formula & space group & system & theory & result & lab value \\
\hline
Fe$_{2}$RhPd & P4mm & - & DFT (r2SCAN) & mass per unit volume 9.89 g cm⁻³; E$_{compound}$ − E$_{competing}$ phases 100 meV atom⁻¹; cohesive energy (E$_{coh}$) 4.81 eV per atom; density of states at the Fermi level 0.33 per eV per atom & - \\
Zn$_{3}$PCl$_{2}$F & Pm & - & DFT (r2SCAN) & mass per unit volume 3.54 g cm⁻³; E$_{compound}$ − E$_{competing}$ phases 54 meV atom⁻¹; cohesive energy (E$_{coh}$) 2.81 eV per atom & - \\
Mg2CdF6 & P42/mnm & - & DFT (r2SCAN) & mass per unit volume 4.17 g cm⁻³; E$_{compound}$ − E$_{competing}$ phases 33 meV atom⁻¹; cohesive energy (E$_{coh}$) 4.43 eV per atom & - \\
CuCo$_{2}$PtTe$_{6}$ & P$\bar{3}$1m & - & DFT (r2SCAN) & mass per unit volume 8.55 g cm⁻³; E$_{compound}$ − E$_{competing}$ phases 61 meV atom⁻¹; cohesive energy (E$_{coh}$) 3.45 eV per atom; density of states at the Fermi level 0.21 per eV per atom & - \\
NaCrF6 & P-1 & - & r2SCAN+U+rVV10 & mass per unit volume 3.08 g cm⁻³ & - \\
BiVO4 & P3221 & - & DFT (r2SCAN) & mass per unit volume 5.07 g cm⁻³; cohesive energy (E$_{coh}$) 5.13 eV per atom & BiVO4 (pucherite, Pbcn): density = 6.69 g/cm³ \\
AlTi$_{35}$N$_{40}$ & P4mm & - & DFT (r2SCAN) & mass per unit volume 4.89 g cm⁻³; E$_{compound}$ − E$_{competing}$ phases 82 meV atom⁻¹; cohesive energy (E$_{coh}$) 6.52 eV per atom; density of states at the Fermi level 0.33 per eV per atom & - \\
MgPt$_{9}$Au$_{4}$ & Cmmm & no spin & DFT (r2SCAN) & mass per unit volume 19.20 g cm⁻³; cohesive energy (E$_{coh}$) 4.92 eV per atom; density of states at the Fermi level 0.63 per eV per atom & - \\